Sr2ZrRuO6 (I4/m, No. 87), -4.5% (001) biaxial strain by r²SCAN (remark: doubtful: the average over energy may be far from the value at the Fermi level itself, and can even change the other way) => electronic DOS in a window of about ±0.2 eV centered on the Fermi energy 0.281 states/eV per atom
tetragonal ZrAl3 by rSCAN => electronic DOS in a window of about ±0.2 eV centered on the Fermi energy 0.249 states/eV per atom
ScIn3B3 (R3m, No. 160), +3% (0001) biaxial strain by GGA-PBEsol => electronic DOS in a window of about ±0.2 eV centered on the Fermi energy 0.388 states/eV per atom, E_strained − E_unstrained 11.55 meV per atom, avg. in-plane stress (+ = tension) 2.980 GPa
VGe3 (Pm-3n, No. 223), +0.75% [111] uniaxial strain by GGA-PBE => electronic DOS in a window of about ±0.2 eV centered on the Fermi energy 0.538 states/eV per atom, largest atomic spin magnetic moment 1.396 μB
RuIrSi4 (R-3m, No. 166) by GGA-PBE => electronic DOS in a window of about ±0.2 eV centered on the Fermi energy 0.405 states/eV per atom
W4N3 (I4/mmm, No. 139) by LDA => electronic DOS in a window of about ±0.2 eV centered on the Fermi energy 0.690 states/eV per atom
La2FeAlO6 (P4/mmm, No. 123), pressure: 20 GPa by GGA-PBEsol => electronic DOS in a window of about ±0.2 eV centered on the Fermi energy 0.232 states/eV per atom, spin polarisation of the electronic states near the Fermi level -56.35 %
TiNbN2 (P4/mmm, No. 123) by GGA-PBE => electronic DOS in a window of about ±0.2 eV centered on the Fermi energy 0.467 states/eV per atom, mean Fermi speed 7.604 10⁵ m/s